We ran transition-state theory on optB88-vdW//r2SCAN+rVV10 on SiHCl3 adsorbed on methylated amorphous SiO2 (a model of SiOCH), with 2.8 Si-CH3 and 1.4 OH per nm² (1.45 nm² cell) (remark: not checked against measurements; one patch of a glass that a learned potential made; the slab may have a lower form) and found that its Arrhenius activation energy of molecular desorption (250 °C) is 0.54 eV, its log10 of the rate constant of molecular desorption in s⁻¹ (150 °C) is 9.5, its log10 of the rate constant of molecular desorption in s⁻¹ (250 °C) is 10.7, its log10 of the rate constant of molecular desorption in s⁻¹ (350 °C) is 11.6 and its log10 of the rate constant of molecular desorption in s⁻¹ (450 °C) is 12.1.
We ran transition-state theory on HSE06-D3(BJ)//r2SCAN+rVV10 on WCl5 adsorbed on a full inhibitor layer of bis(dimethylamino)dimethylsilane (bound by SiMe2(NMe2)2 + H* → SiC4H12N* + C2H7N; 1.8 per nm²), less one molecule per cell, on a-Al2O3 with a surface OH coverage of 7.2 per nm² (simulation cell cross-section 1.11 nm²) (remark: not checked against measurements; one patch of a glass that a learned potential made; the slab has a lower form; with estimated vibrations) and found that its Arrhenius activation energy of molecular desorption (400 °C) is 1.94 eV, its log10 of the rate constant of molecular desorption in s⁻¹ (250 °C) is -0.6, its log10 of the rate constant of molecular desorption in s⁻¹ (400 °C) is 3.6 and its log10 of the rate constant of molecular desorption in s⁻¹ (550 °C) is 6.2.
When dicarbonyl(cyclopentadienyl)cobalt adsorbed on a-Si3N4 with 4.3 NH2/nm² and 4.3 NH/nm² (simulation cell cross-section 1.16 nm²) is calculated with transition-state theory on optB88-vdW//r2SCAN+rVV10 (remark: not checked against measurements; one patch of a glass that a learned potential made; the slab has a lower form), the Arrhenius activation energy of molecular desorption (250 °C) is 0.70 eV, the log10 of the rate constant of molecular desorption in s⁻¹ (150 °C) is 8.6, the log10 of the rate constant of molecular desorption in s⁻¹ (250 °C) is 10.3, the log10 of the rate constant of molecular desorption in s⁻¹ (350 °C) is 11.3 and the log10 of the rate constant of molecular desorption in s⁻¹ (450 °C) is 12.1.
When MoCl5 adsorbed on a full inhibitor layer of dichlorodimethylsilane (bound by SiMe2Cl2 → SiC2H6* + 2 Cl*; 2.0 per nm²), less one molecule per cell, on clean W(110) (simulation cell cross-section 1.48 nm²) is calculated with transition-state theory on optB88-vdW//r2SCAN+rVV10 (remark: not checked against measurements; the inhibitors move aside, over an unknown barrier; with estimated vibrations), the Arrhenius activation energy of molecular desorption (400 °C) is 5.98 eV, the log10 of the rate constant of molecular desorption in s⁻¹ (250 °C) is -38.9, the log10 of the rate constant of molecular desorption in s⁻¹ (400 °C) is -26.1 and the log10 of the rate constant of molecular desorption in s⁻¹ (550 °C) is -17.9.